Calculated properties

formula  space group  system  theory  remark  defect formation energy at the valence band maximum (q = +2) [eV]  defect formation energy at the valence band maximum (q = +1) [eV]  defect formation energy at the valence band maximum (q = 0) [eV]
Ag2ScInO4  P-3m1  Ho on Ag's site, in equilibrium with the phases into which the crystal would decompose  r²SCAN with HSE06 band edges  further charges may be stable  1.85  3.82  5.94